First-principles data

Formula	Space group	System	Method	Remark	Result
SiC (silicon carbide)	P6₃/mmc	-	DFT-PBEsol	doubtful	electronic density of states near the Fermi level (within about 0.4 eV) 0.091 states/eV per atom
Zr2W2C3	R3m	Fe substituting for W (site 1 of 2), 1 in 8	DFT (LDA)	-	electronic density of states near the Fermi level (within about 0.4 eV) 0.414 states/eV per atom; spin polarisation of the electronic states near the Fermi level -6.12 %; total magnetization of the cell 1.862 μ_B; largest atomic spin magnetic moment 1.634 μ_B
HfZrTiN3	C2	-	DFT-PBE	-	electronic density of states near the Fermi level (within about 0.4 eV) 0.379 states/eV per atom
PbSiGe2	R3m	Sn substituting for Pb, 1 in 7	SCAN	-	electronic density of states near the Fermi level (within about 0.4 eV) 0.128 states/eV per atom
ReTi₂B₂	P4/mbm	F_B defect, doped with 25% fluorine	DFT (LDA)	-	electronic density of states near the Fermi level (within about 0.4 eV) 0.320 states/eV per atom
MnB2	P6/mmm	Ag substituting for Mn, 1 in 8	DFT-PBE	-	electronic density of states near the Fermi level (within about 0.4 eV) 0.352 states/eV per atom; spin polarisation of the electronic states near the Fermi level 21.07 %; total magnetization of the cell 3.055 μ_B; largest atomic spin magnetic moment 2.279 μ_B
NbTi₂HfSi₈	Pm	V_Ti⁰ defect (site 1 of 2), 24 atoms/cell	DFT-r2SCAN	-	electronic density of states near the Fermi level (within about 0.4 eV) 0.231 states/eV per atom
HfTi3Si4	Pm	Ge substituting for Si (site 4 of 4), 25% Ge	DFT-r2SCAN	-	electronic density of states near the Fermi level (within about 0.4 eV) 0.364 states/eV per atom
GaBPAs	R3m	Ge substituting for As, 1 in 7	DFT-PBEsol	-	electronic density of states near the Fermi level (within about 0.4 eV) 0.136 states/eV per atom
Ag (silver)	Fm-3m	Sn_Ag defect, on 1 of 27 sublattice sites	DFT-PBE	doubtful	electronic density of states near the Fermi level (within about 0.4 eV) 0.240 states/eV per atom
Sn₂SSe₂Te	P3m1	V_Te⁰ defect, 24 atoms/cell	PBE+D3(BJ)	-	electronic density of states near the Fermi level (within about 0.4 eV) 0.307 states/eV per atom
Os (osmium)	Cmcm	-	PW91	-	electronic density of states near the Fermi level (within about 0.4 eV) 0.624 states/eV per atom
Co₃Ti₃GeSi₂	P-62m	As_Si defect, doped with 16.7% arsenic	DFT (LDA)	-	electronic density of states near the Fermi level (within about 0.4 eV) 0.733 states/eV per atom
Ta₂ZrC₃	P-3m1	-	DFT (LDA)	-	electronic density of states near the Fermi level (within about 0.4 eV) 0.303 states/eV per atom
Re₇B₃	P6₃mc	S_B defect, doped with 8.33% sulfur	DFT-r2SCAN	-	electronic density of states near the Fermi level (within about 0.4 eV) 0.508 states/eV per atom
YMo4N5	P4/mmm	neutral Mo vacancy, 30-atom cell	DFT-PBE	-	electronic density of states near the Fermi level (within about 0.4 eV) 0.532 states/eV per atom
PtSrAs	P6₃/mmc	-	DFT-PBE	doubtful	electronic density of states near the Fermi level (within about 0.4 eV) 0.496 states/eV per atom
AlNiCoTi	P4mm	-	DFT-r2SCAN	-	electronic density of states near the Fermi level (within about 0.4 eV) 0.481 states/eV per atom; spin polarisation of the electronic states near the Fermi level 28.81 %; largest atomic spin magnetic moment 1.256 μ_B
Ru₃LaGe₂	P6/mmm	-	DFT-PBEsol	-	electronic density of states near the Fermi level (within about 0.4 eV) 0.908 states/eV per atom
Ni₃CoSi₈	Pm-3m	Bi_Si defect, on 1 of 16 sublattice sites	DFT-PBE	-	electronic density of states near the Fermi level (within about 0.4 eV) 0.285 states/eV per atom
TiNbO4	P-421m	-	DFT-PBE	-	electronic density of states near the Fermi level (within about 0.4 eV) 0.517 states/eV per atom
CSi₃	P-4m2	V_Si⁰ defect (next to 2 C), 32 atoms/cell	DFT-PBEsol	-	electronic density of states near the Fermi level (within about 0.4 eV) 0.205 states/eV per atom
Pt₃Pa	P6₃/mmc	Zr_Pa defect, on 1 of 6 sublattice sites	DFT-PBEsol	-	electronic density of states near the Fermi level (within about 0.4 eV) 0.501 states/eV per atom
half-Heusler SnMnAu	-	Zn_Mn defect, doped with 25% zinc	DFT-PBEsol	-	electronic density of states near the Fermi level (within about 0.4 eV) 0.346 states/eV per atom; spin polarisation of the electronic states near the Fermi level 7.29 %; total magnetization of the cell 11.7 μ_B; largest atomic spin magnetic moment 3.869 μ_B